Within DFT-PBEsol, AlPd2Y3 in P4/mmm is found to have an average DOS within approximately ±0.2 eV of the Fermi level of 0.640 states/eV per atom.

Within mTASK, V4MnRu in P4/mmm (+4.5% shear strain between [100] and [001]) is found to have an average DOS within approximately ±0.2 eV of the Fermi level of 0.528 states/eV per atom.